First-principles data

compound	space group	system	method	remark	result
gas-phase reaction Pt(dmap)2 + H2O → Pt(OH)(dmap) + Hdmap	-	dmap: 1-dimethylamino-2-propoxo	transition-state theory on PBE0-D3(BJ)	not checked against measurements; the saddle lies below the separated products; the barrier from the reactants' complex may be much higher	decadic logarithm of the rate per molecule (s⁻¹) at T = 200 °C with 100 Pa of the co-reactant -9.1; decadic logarithm of the rate per molecule (s⁻¹) at T = 300 °C with 100 Pa of the co-reactant -6.1; decadic logarithm of the rate per molecule (s⁻¹) at T = 400 °C with 100 Pa of the co-reactant -4.8
amorphous InGaZnO₄ with a low mass density of 4.75 g cm⁻³	-	O atom (bonded to 2 In and 1 Ga; 3.40 Å from the defect) at an O vacancy (charge +2; the missing O was bonded to 3 In and 1 Ga; nearest metals In at 2.0 Å, Ga at 2.2 Å, In at 2.4 Å, In at 2.8 Å and Zn at 3.5 Å)	HSE06 on r2SCAN geometries	such values missed their lab check; a learned potential made the glass	nuclear quadrupole coupling constant C_Q of ¹⁷O 3.99 MHz
reaction Co(acac)2* → Co(CH3C(O)CHC(CH2)O)(acac)* + H* on Si-terminated CoSi2(111)	-	acac: acetylacetonate	RPBE//rev-vdW-DF2	-	Ea,app (from the gas-phase reactant) 1.04 eV
molybdenum (Mo)	Im3̄m	substitutional P (P_Mo)	LAK + defect scattering theory	-	dρ_0/dc (c → 0) 7.89 μΩ cm per at.%
hydrogen-transfer step HCOOH* + Me-amd* → HCOO* + HMe-amd* over Ru(101̄5)	-	HMe-amd: N,N'-dimethylacetamidine, Me-amd: N,N'-dimethylacetamidinate	RPBE//rev-vdW-DF2	not checked against measurements	ΔrE for separately adsorbed species -0.72 eV
LiCu₂Sn	P6₃/mmc	r2SCAN structure	HSE06 + Boltzmann transport with a constant mean free path	the same calculation in r2SCAN missed its lab check	nH(295 K) from the magnitude of the mean Hall coefficient 2.53 ×10²² cm⁻³; Hall mobility per nm of mean free path at 295 K 1.84 cm² V⁻¹ s⁻¹
single gas-phase pair of neutral He and Cu atoms	-	lowest electronic state found, relative to the separate atoms	scalar-relativistic PBE0	not checked against measurements	V(r = 2 Å) 0.301 eV; V(r = 2.2 Å) 0.195 eV; V(r = 2.4 Å) 0.123 eV; V(r = 2.6 Å) 0.075 eV; V(r = 2.8 Å) 0.044 eV
β-trisilicon tetranitride	-	C–P defect pair (C_Si–P_Si), charge 0, spin 1/2, about C1 symmetry, nucleus: Si with 4 N at 1.75 to 1.78 Å, 2.99 Å from the atom with the most spin	DFT-HSE06	the isotropic part lacks core polarization	Si-29 contact hyperfine constant -65.7 MHz; axial spin-dipolar term b of the ²⁹Si A-tensor (A∥ = a_iso + 2b) -3.90 MHz
single gas-phase pair of neutral Be and Bi atoms	-	lowest electronic state found, classical scattering by the repulsive part of the potential, by centre-of-mass energy	scalar-relativistic MP2	not checked against measurements	momentum-transfer cross section at 100 eV 2.81 Å²; momentum-transfer cross section at 300 eV 1.56 Å²; momentum-transfer cross section at 1000 eV 0.715 Å²
Langmuir-Hinshelwood step hfac* + CH₃CH₂OH* → Hhfac* + CH₃CH₂O* on Cu(111)	-	Hhfac: hexafluoroacetylacetone (enol), hfac: hexafluoroacetylacetonate	rev-vdW-DF2	this method missed its lab check; a lower minimum lies just before the saddle	E_act vs. separately adsorbed reactants 0.33 eV
gaseous BS⁺	-	triplet, cation of: boron monosulfide	ωB97X-D3(BJ)	-	boron–sulfur distance 1.703 angstrom
amorphous In-Ga-O with In:Ga = 3:1	-	O atom (of a hydroxyl; neighbours Ga at 1.90 Å (which has 3 O), In at 2.09 Å (6 O); H at 0.972 Å; 0.97 Å from the defect) at interstitial H (charge -1; as a hydroxyl; nearest metals Ga at 2.5 Å, In at 2.6 Å, In at 2.9 Å, Ga at 3.0 Å and In at 3.1 Å)	HSE06 ΔSCF on r2SCAN geometries	a learned potential made the glass; metals trap two of the electrons, and in HSE06 such forms are almost never as stable as charge +1; without the cell's charged background, about 0.2 eV higher per unit of positive charge	oxygen 1s core-level binding energy minus its mean value in the film without defects 1.54 eV